{"compound": "4-layer GaS stack in AbbA BccB CaaC BccB stacking order", "system": "sites lettered from the bottom, anions in capitals", "method": "DFT (LDA)", "remark": "not checked against measurements", "valence band maximum relative to the vacuum above [eV]": -5.797, "conduction band minimum relative to the vacuum above [eV]": -4.190}
{"compound": "gaseous PH2(NH2)", "system": "name: aminophosphine", "method": "G0W0@ωB97X-D3(BJ)//ωB97X-D3(BJ)", "remark": "not checked against measurements", "binding energy of occupied level 6 (counted from the highest, with levels of like energy grouped) [eV]": 20.4, "binding energy of occupied level 7 (counted from the highest, with levels of like energy grouped) [eV]": 27.6}
{"compound": "zinc-blende Si0.5Ge0.5", "system": "substitutional Pd impurity at the Si site, an ordered alloy, charge +1, spin 1/2, about C3v symmetry, nucleus: Si with 4 Ge at 2.39 to 2.41 Å, 6.19 Å from the atom with the most spin, mean of 3 alike", "method": "r2SCAN on HSE06 geometries", "remark": "sensitive to the k-mesh; the isotropic part lacks core polarization", "isotropic ²⁹Si hyperfine coupling a [MHz]": -23.3, "axial ²⁹Si hyperfine coupling b (A∥ = a + 2b) [MHz]": -4.40}
{"compound": "trimolybdenum silicide", "space_group": "Pm-3n, No. 223", "system": "substitutional Na impurity at the Mo site, rich limits set by the pure elements or spontaneous vacancies, ignoring other compounds", "method": "DFT-r2SCAN", "remark": "not checked against measurements", "solution energy (Mo-rich, Na from bulk Na) [eV]": 3.36, "solution energy (Si-rich, Na from bulk Na) [eV]": 2.92}
{"compound": "the reaction CH3CHCH2N(CH3)CH3* → CH3CHCHN(CH3)CH3* + H* on Al/Cu-terminated θ-CuAl2(101)", "method": "r2SCAN+rVV10//rev-vdW-DF2", "remark": "the same calculation in rev-vdW-DF2 missed its lab check", "activation barrier from the adsorbed reactant [eV]": 1.06}
{"compound": "oxygen vacancy near the HfSiO4/Si(001) interface", "system": "2.7 Å into the amorphous HfSiO4 from interface 1, the upper (001) face of Si against HfSiO4, total charge 0, reaction: the O vacancy + H2 → 2 H on its cations", "method": "DFT-HSE06", "remark": "one path at one site in one model; an end point may not be fully relaxed; more than one step, with one saddle converged; not checked against measurements", "energy of the transition state relative to the neutral site alone and H2 in the gas [eV]": 0.88}
{"compound": "single Mg atom adsorbed on W(100)", "method": "transition-state theory on RPBE with r2SCAN+rVV10's prefactor", "remark": "the same calculation in r2SCAN+rVV10 missed its lab check on barriers", "rate per path of hopping in the second easiest direction (25 °C) [s⁻¹]": 370, "rate per path of hopping in the second easiest direction (100 °C) [s⁻¹]": 43000, "rate per path of hopping in the second easiest direction (250 °C) [s⁻¹]": 9.9e+06, "rate per path of hopping in the second easiest direction (400 °C) [s⁻¹]": 2e+08}
{"compound": "TiN(111) surface with a complete O layer in place of the next N layer and H on a third of the O atoms", "system": "band of the antisymmetric Mo-O stretch of O bonded to Mo (one mode per cell) at the reacting site after the step O-H* + MoO2Cl2 → O-MoO2Cl* + HCl, 0.9 nm² cell", "method": "r2SCAN+rVV10", "remark": "not checked against measurements; an idealized termination; the product may have lower forms", "infrared intensity (per cell, field normal to the surface) [km/mol]": 0.4}
{"compound": "the gas-phase ligand exchange Mo(CH3)Cl4 + Al(CH3)3 → Mo(CH3)2Cl3 + Al(CH3)2Cl", "method": "transition-state theory with Eckart tunneling on ωB97M-V//ωB97X-D3(BJ)", "remark": "not checked against measurements; in ωB97M-V at 300 °C it's limited by collisions, so only an upper bound; overstated, as the saddle lies below the reactants", "log10 of the rate constant in cm³ molecule⁻¹ s⁻¹ (100 °C, high-pressure limit)": -9.5, "log10 of the rate constant in cm³ molecule⁻¹ s⁻¹ (200 °C, high-pressure limit)": -9.5, "log10 of the rate constant in cm³ molecule⁻¹ s⁻¹ (300 °C, high-pressure limit)": -9.6, "log10 of the rate constant in cm³ molecule⁻¹ s⁻¹ (400 °C, high-pressure limit)": -10.1}
{"compound": "WSi2(112) surface reaction SiH3Cl* → SiH2Cl* + H* (tetragonal structure, Si-terminated slab, 9.6 at./nm² of preadsorbed Si)", "system": "1.24 nm² cell", "method": "rev-vdW-DF2", "remark": "not checked against measurements; the surface itself rearranges", "reaction energy (each species adsorbed separately) [eV]": -0.79}
{"compound": "ordered InAs0.25P0.75", "space_group": "P-43m, No. 215", "system": "Ag at an interstitial site, an ordered alloy", "method": "DFT-HSE06", "remark": "a lower state may be missing; this method missed its lab check", "highest stable charge [e]": 1, "lowest stable charge [e]": 0.00}
{"compound": "amorphous indium gallium zinc oxide with an atomic ratio of In:Ga:Zn = 1:3:6", "system": "In atom (with a share of the trapped electrons; neighbours O at 2.14, 2.18 and 2.23 Å; nearest metal Ga at 2.65 Å; 2.83 Å from the defect) at interstitial H (charge -1; as a hydroxyl; nearest metals Zn at 2.6 Å, Zn at 2.6 Å, Zn at 2.6 Å, Ga at 2.7 Å and Zn at 2.7 Å)", "method": "DFT-r2SCAN", "remark": "a learned potential made the glass; metals trap two of the electrons, and in HSE06 such forms are almost never as stable as charge +1; includes a lasting rearrangement of the glass", "gain of s electrons in the atom's sphere (relative to the same atom without the defect)": 0.22}